Computed values

transition-state theory on RPBE//r2SCAN+rVV10 run on (101) surface of α-cristobalite SiO₂ with 4.9 Q³ silanols per nm², reaction O-SiHCl2* + H2O → O-SiCl2(OH)* + H2 (co-reactant's ligand exchange; following O-H* + SiHCl3 → O-SiHCl2* + HCl; the grafted Si is bonded to one O of the surface), A_cell = 1.63 nm² (remark: r2SCAN+rVV10 missed its lab check on barriers) finished: base-10 logarithm of the forward reaction rate constant (s⁻¹) from the adsorbed complex at 300 °C = -2.3, base-10 logarithm of the forward reaction rate constant (s⁻¹) from the adsorbed complex at 400 °C = -0.4
transition-state theory on HSE06-D3(BJ)//r2SCAN+rVV10 run on Si(100)-(2×1), with one H on each dimer atom, etch step (*Si)2(*SiH)SiF + HF(g) + H2O(g) → (*Si)(*SiH)SiF2 + *SiH + H2O(g) (HF breaking the Si-Si back bond, with H2O as the proton's relay; doped with P; P in place of a subsurface Si, two bonds from the site), 1.18 nm² cell (remark: r2SCAN+rVV10 missed its lab check on barriers; a state is metallic, and so sensitive to the k-mesh; for very heavy doping, and the dopant's effect is uncertain by about 0.1 eV; its electronic state is in doubt) finished: log10 k (k in s⁻¹, reaction from the adsorbed state, 25 °C) = -10.1, log10 k (k in s⁻¹, reaction from the adsorbed state, 250 °C) = -0.6, log10 k (k in s⁻¹, reaction from the adsorbed state, 600 °C) = 4.4